DFT results

monoclinic Bi3AsS3Te3 [Pm]; PET-OMat-S+D3(BJ) (machine-learned potential) (remark: without LO-TO splitting); highest-frequency Γ mode without LO–TO splitting 240 1/cm
trigonal InAlBSb3 [P3m1]; DFT (LDA); Debye temperature from elastic wave velocities 262.7 K
cubic intermetallic TiAgNiAl [F-43m], using the TiRhNiAl cell parameters; optB88-vdW; magnetic moment per atom 0.00 Bohr magnetons per atom
orthorhombic Zr2Ta2C3Si [Imm2]; DFT-r2SCAN; mean atomic volume 13.5 Å³ per atom
orthorhombic CaLu2O4 (calcium lutetium oxide) [Cmcm]; DFT-r2SCAN (remark: doubtful); direction-averaged hole mass m_h (harmonic mean) 1.391 m₀
trigonal intermetallic AgHg2Cu3 [P-3m1]; PET-OMat-S (machine-learned potential); lowest zone-center optical phonon frequency (negative if imaginary) 49.85 1/cm
trigonal intermetallic Ca2CuZn6 [P-3m1]; optB88-vdW; calculated band gap E_g 0.00 eV
orthorhombic intermetallic TiAg2Au [Fmmm]; DFT-PBEsol (remark: doubtful: it relaxed to a cell whose proportions differ from the given one's by over 8%); density of electronic states g(E) within roughly 0.4 eV on either side of the Fermi level 0.911 states/eV per atom; spin polarization P close to the Fermi level 9.39 %; maximum zone-centre vibrational frequency of the computational cell 221.4 1/cm; maximum site-projected spin moment 0.286 μB; mixing energy relative to TiAu3 and TiAg3 in the I4/mmm structure -18.42 meV/atom
orthorhombic ordered Zn0.5Cd0.5Te [Pmn2_1]; DFT-r2SCAN; static k value 10.8
rhombohedral ordered Sn0.25Si0.75 [R3m], under biaxial strain of -0.8% in the (0001) plane; GFN1-xTB (tight binding); strain energy 1.366 meV/atom; average in-plane stress (tensile positive) -1.152 GPa
Cd5Se4Te [I4/m]; WC; density of electronic states g(E) within roughly 0.4 eV on either side of the Fermi level 0.366 states/eV per atom
Cr3Si-type Ti3Pt, sheared by +4.5% between the [001] and [110] axes; DFT-r2SCAN; density of electronic states g(E) within roughly 0.2 eV on either side of the Fermi level 1.146 states/eV per atom; strain energy 4.811 meV/atom; shearing stress 2.386 GPa
VTiCN [P2/m]; DFT-HSE06; calculated band gap E_g 0.00 eV
VWRuC [P-6m2]; SCAN; mean atomic volume 12.0 Å³ per atom
tetragonal Cs2RuBrCl5 [I4mm]; HSE12s (remark: doubtful: the run may have ended in a false, metastable or unconverged electronic or spin state); maximum site-projected spin moment 1.637 μB
orthorhombic Sc2HfN (scandium hafnium nitride) [Immm], under biaxial strain of -1.2% in the (001) plane; DFT-r2SCAN; density of electronic states g(E) within roughly 0.2 eV on either side of the Fermi level 0.741 states/eV per atom; mean Fermi velocity ⟨v_F⟩ 2.886 10⁵ m/s; strain energy 4.698 meV/atom; average in-plane stress (tensile positive) -3.490 GPa
monoclinic WTlOBr4 [C2/m], under biaxial strain of +0.8% in the (100) plane; optB88-vdW; calculated band gap E_g 0.00 eV
orthorhombic KLi2F3 (potassium lithium fluoride) [Immm], under biaxial strain of -1.6% in the (010) plane; GW (G0W0@HSE06); calculated band gap E_g 11.97 eV
tetragonal Al2CTe [P-4m2]; r²SCAN+SOC; density of electronic states g(E) within roughly 0.4 eV on either side of the Fermi level 0.165 states/eV per atom
monoclinic ordered Cs0.2K0.6Na0.2H [Cm]; DFT-r2SCAN; electron effective mass m* 0.65 m₀
monoclinic intermetallic Mg2RhAlIn2 [C2/m]; DFT (LDA) (remark: doubtful: it includes the strain energy of another functional's geometry); mixing energy relative to Mg2RhAl3 and Mg2RhIn3 in the R-3m structure 14.19 meV/atom
ScAlF6 [Fm-3m]; DD-RSH-CAM; calculated band gap E_g 14.75 eV
CrAl [Cmcm]; RPA@PBEsol (remark: doubtful: it includes the strain energy of another functional's geometry); formation energy per atom 0.07 eV/atom
Mg3Mn3Se4Te2 [P3m1]; AM05 (remark: not the ground state); maximum site-projected spin moment 4.355 μB